DFT results

- Ce₂U₂B₃C₅ (Pmm2): DFT-r2SCAN V/N 12.3 Å³ per atom
- NiNbGe₂ (P4/nmm), neutral niobium self-interstitial (Nbᵢ), supercell size: 32 atoms: DFT-PBEsol (remark: doubtful) cell spin magnetic moment 0.000 μB